Calculated properties

## layered hexagonal (held flat) GaN with Y on 50% of the cation sites, stress-free, one quasi-random Ga24Y24N48 cell
r²SCAN results
remark: the same calculation in HSE06 missed its lab check
theoretical bandgap energy (counting any defect levels): 1.55 eV

## zinc-blende Ge0.5Si0.5 (F-43m), Bi_Si center, ordered host, 1×10²⁰ defects per cm³ in charge state +1, excluding free-carrier scattering
PBEsol (partly with r²SCAN force constants) + T-matrix and Boltzmann transport results
remark: the same calculation in r2SCAN missed its lab check on dopants that give free carriers; from a small supercell, whose images affect the defect strongly; the real, disordered material conducts heat much less well
loss of lattice thermal conductivity (LTC) at 300 K: 66 %
excess thermal resistivity at 300 K: 18 m K/kW

## the aqueous equilibrium [ZrF2(OH)2(H2O)2] ⇌ [ZrF2(OH)3(H2O)]⁻ + H⁺
ωB97M-V/SMD//B3LYP-D4 with 12 explicit outer waters results
remark: this method missed its lab check; the method's mean absolute error on like measurements is 1.6 log units
acidity constant pK_a at 25 °C: 6.1
ΔG°_rxn(25 °C): 34.9 kJ mol⁻¹

## bare TiN(100), reaction Ru(dmbd)(CO)3 → Ru(CO)3* + dmbd* (Ru(dmbd)(CO)3 = tricarbonyl(2,3-dimethylbutadiene)ruthenium) at a full inhibitor layer of butanal (bound by butanal → C4H7O* + ½ H2; 5.6 per nm²), 1.78 nm² cell, gas at 10 Pa
transition-state theory on r²SCAN+rVV10 results
remark: not checked against measurements; from a constrained structure, not a true saddle; the final products' energy is unknown; the inhibitors move aside, over an unknown barrier; with estimated vibrations
lg(r_net / s⁻¹) per site, competing pathways excluded, T = 150 °C: -62.2
lg(r_net / s⁻¹) per site, competing pathways excluded, T = 250 °C: -51.0
lg(r_net / s⁻¹) per site, competing pathways excluded, T = 350 °C: -43.3

## In-Ga-Zn oxide (amorphous, 1:1:4 metal atomic ratio), Zn atom (bonded to 4 O; 3.80 Å from the defect) at an O vacancy holding one H (charge +1; as H on metal; the missing O was bonded to 1 In and 3 Zn; nearest metals Zn at 1.9 Å, Zn at 1.9 Å, Zn at 1.9 Å, In at 2.4 Å and Zn at 3.4 Å)
r²SCAN results
remark: not checked against measurements; a learned potential made the glass; without the cell's charged background, about 0.2 eV higher per unit of positive charge; with the core hole its sign may differ
initial-state chemical shift of the Zn 1s binding energy from its mean in the defect-free film: 0.19 eV
initial-state Zn 1s core-level binding energy shift relative to the same atom in the defect-free structure: 0.04 eV

## gaseous MnOBr2, name: dibromooxomanganese
CCSD(T)//ωB97X-D3(BJ) results
remark: not checked against measurements
VDE of the anion: 4.45 eV

## P2* → 2 P* on Ir(111)
rev-vdW-DF2 results
remark: this method missed its lab check
activation energy from the adsorbed reactant: 0.04 eV

## gas-phase ligand exchange CoCp2 + AlCl3 → CoCpCl + AlCpCl2
collision-limit rate theory on r²SCAN-D4//ωB97X-D3(BJ) results
remark: not checked against measurements; no saddle was found, and the real rate may be far lower; needs a change of spin, so may be far slower
log10 of an upper bound on the rate constant in cm³ molecule⁻¹ s⁻¹ (100 °C, quartet path, high-pressure limit): -20.5
log10 of an upper bound on the rate constant in cm³ molecule⁻¹ s⁻¹ (200 °C, quartet path, high-pressure limit): -17.7
log10 of an upper bound on the rate constant in cm³ molecule⁻¹ s⁻¹ (300 °C, quartet path, high-pressure limit): -15.9
log10 of an upper bound on the rate constant in cm³ molecule⁻¹ s⁻¹ (400 °C, quartet path, high-pressure limit): -14.7

## germanium-doped Hf0.5Zr0.5O2 in the polar Pca2_1 phase, Ge on 6.25% of cation sites, (111) film with ε_xx = ε_yy = +1% in the film plane, one quasirandom Hf15Zr15Ge2O64 supercell, monodomain, index 1 for the long axis, index 3 for the polarization direction relative to fluorite
r²SCAN+rVV10 results
remark: not checked against measurements
elastic tensor component C11: 275 GPa
elastic tensor component C22: 376 GPa
elastic tensor component C33: 380 GPa
elastic tensor component C23: 128 GPa
elastic tensor component C13: 77 GPa
elastic tensor component C12: 105 GPa

## model SiOCH: methylated a-SiO2, 2.8 Si-CH3 nm⁻², 1.4 OH nm⁻², reaction C8H18O3P* + H2 → OctPO3H2 + H* at a full inhibitor layer of octylphosphonic acid (bound by OctPO3H2 + OH* → PC8H18O3* + H2O; 0.7 per nm²), lateral cell area 1.45 nm², under 10 Pa of gas
transition-state theory on ωB97M-V//r²SCAN+rVV10 results
remark: r2SCAN+rVV10 missed its lab check on layers' densities and losses; crowded by its periodic images; one patch of a glass that a learned potential made; the slab may have a lower form
activation energy for reaction out of the adsorbed state from the Arrhenius equation at 250 °C: 1.70 eV
base-10 logarithm of the unimolecular rate constant from the adsorbed state in s⁻¹ at 250 °C: -5.7
log10(k_rev/s⁻¹) at 250 °C: 7.3
log10 of the reaction probability at 250 °C: -18.0

## face-centered cubic platinum, Ge_Pt center
GGA-PBEsol results
remark: this method missed its lab check
trace of the relaxation volume tensor: -0.4 Å³
strain derivative of the formation energy under tensile biaxial strain in the (111) plane: 5 meV/%
slope of defect formation energy vs. axial tensile strain, uniaxial stress in the [100] direction: 1 meV/%

## isolated neutral Ar–Fe diatomic system, lowest-lying electronic state obtained
scalar-relativistic r²SCAN results
energy spacing of the two most stable electronic configurations identified at an interatomic distance of 1.5 Å: 0.04 eV
energy spacing of the two most stable electronic configurations identified at an interatomic distance of 1.6 Å: 0.05 eV
energy spacing of the two most stable electronic configurations identified at an interatomic distance of 1.8 Å: 0.21 eV
energy spacing of the two most stable electronic configurations identified at an interatomic distance of 2 Å: 0.16 eV
energy spacing of the two most stable electronic configurations identified at an interatomic distance of 2.2 Å: 0.15 eV
energy spacing of the two most stable electronic configurations identified at an interatomic distance of 2.4 Å: 0.14 eV

## amorphous InGaZnO4 with a low mass density of 5.24 g cm⁻³, O atom (bonded to 2 Ga and 1 Zn; 3.73 Å from the defect) at interstitial H (charge -1; as a hydroxyl; nearest metals Ga at 2.5 Å, In at 2.8 Å, Zn at 3.1 Å, Ga at 3.2 Å and Zn at 5.4 Å)
r²SCAN results
remark: not checked against measurements; a learned potential made the glass; it may ionize in a larger cell; metals trap two of the electrons, and in HSE06 such forms are almost never as stable as charge +1; includes a lasting rearrangement of the glass; without the cell's charged background, about 0.2 eV higher per unit of positive charge; with the core hole its sign may differ
initial-state chemical shift of the O 1s binding energy from its mean in the defect-free film: 0.34 eV
initial-state O 1s core-level binding energy shift relative to the same atom in the defect-free structure: -0.08 eV

## amorphous Ga-Zn mixed oxide with a molar Ga-to-Zn ratio of 1:5, Ga atom (neighbours O at 1.80, 1.83, 1.85 and 1.86 Å; nearest metal Zn at 2.76 Å), defect-free, melt-quenched sample 1
LAK ΔSCF on r²SCAN geometries results
remark: not checked against measurements; a learned potential made the glass
Ga 2p core-level shift (CLS) from the mean Ga binding energy in the pristine film: -0.30 eV

## the reaction WBr2* + H* → WBr* + HBr* on Si-terminated tetragonal WSi2(112)
harmonic transition-state theory on optB88-vdW//rev-vdW-DF2 results
remark: the same calculation in rev-vdW-DF2 missed its lab check on barriers; only an estimate, as no saddle converged
log10(k_f/s⁻¹) at 200 °C, per site at unit coverages: -2.6
log10(k_f/s⁻¹) at 300 °C, per site at unit coverages: 0.3
log10(k_f/s⁻¹) at 400 °C, per site at unit coverages: 2.3
log10 of the reverse rate coefficient in s⁻¹ per surface site at 300 °C, for unit coverages of the reacting species: 13.0

## NH2⁻ + In(NH2)2 fragmentation channel in DEA to gaseous In(NH2)3
PBE0-D3(BJ)//ωB97X-D3(BJ) results
remark: not checked against measurements
0 K thermochemical limit for the reaction: 2.35 eV

## cubic rhodium aluminide (Pm-3m), V_Rh center
GGA-PBEsol results
remark: the same calculation in r2SCAN missed its lab check on diffusion in compounds
barrier height for migration: 3.52 eV
Q (formation plus migration), stoichiometric crystal at 300 °C: 4.45 eV

## Cu native-oxide surrogate, Cu2O(100) with 5.6 bridging OH per square nanometer, reaction Mo(cht)(CO)3 → C10H7MoO3* + H* (by C-H scission; Mo(cht)(CO)3 = tricarbonyl(cycloheptatriene)molybdenum), surface cell area 1.43 nm²
optB88-vdW//r²SCAN+rVV10 results
remark: r2SCAN+rVV10 missed its lab check on barriers
surface reaction barrier starting from the adsorbed state: 1.64 eV
ΔE_TS (vs. separated reactants): 0.65 eV

## HfO2 in the monoclinic P21/c structure with 3.12% O-site vacancies, uncompensated, pseudomorphic to the polar phase's (111) plane biaxially strained by -2%, adopting its own minimum-energy orientation, Hf32O62 cell
HSE06 on r²SCAN+rVV10 geometries results
remark: not checked against measurements; the monoclinic phase is strongly distorted
energy referenced to the polar Pca21 film: -21.8 meV per formula unit

## surface reaction WBr* + H* = W* + HBr* on the (110) facet of W
RPBE//rev-vdW-DF2 results
remark: a lower minimum lies just before the saddle
activation energy relative to the separately adsorbed reactants: 2.77 eV

## atomic H on the Al-terminated γ-TiAl(110) surface, indices of the four-atom cell, 1.5 H atoms/nm², most stable site
rev-vdW-DF2 results
signed vertical distance of H above the clean slab's top atoms: 0.02 angstrom
nearest-neighbor H–Al distance: 1.88 angstrom
nearest-neighbor H–Ti distance: 1.91 angstrom
Bader net atomic charge Q(H): -0.81 e

## amorphous In-Ga-Zn oxide (In:Ga:Zn = 1:3:2), O atom (bonded to 3 Ga; 2.85 Å from the defect) at an O vacancy holding two H (charge +2; as one H on metal and a hydroxyl; the missing O was bonded to 1 In, 1 Ga and 2 Zn; nearest metals Ga at 1.7 Å, Zn at 2.1 Å, Zn at 2.3 Å, In at 2.8 Å and Ga at 3.5 Å)
r²SCAN results
remark: such values missed their lab check; a learned potential made the glass
¹⁷O NMR quadrupolar coupling parameter C_Q: 6.23 MHz
quadrupole asymmetry parameter η: 0.41

## polar orthorhombic ZrO2 (space group Pca2_1) with 12.5% of the cations replaced by La and 6.25% of the anions replaced by F, zero stress, single Zr28La4O60F4 SQS, homogeneous polarization switching via the tetragonal phase
r²SCAN+rVV10 results
remark: this method missed its lab check; real films switch at far lower fields
theoretical intrinsic coercivity from the steepest slope of the polarization-reversal path, forward: 8.6 MV/cm
intrinsic E_c from the steepest slope of the path (backward): 3.9 MV/cm

## bare (111)-oriented silver surface, ordered monolayer of the carboxylic acid C13H26O2 (R-COOH → RCOO* + ½ H2, R = dodecyl), 3.97 molecules per square nanometre, with 2 in the computational cell
optB88-vdW on rev-vdW-DF2 geometries results
remark: not checked against measurements; noisy by about 0.05 eV
bare-substrate work function: 4.81 eV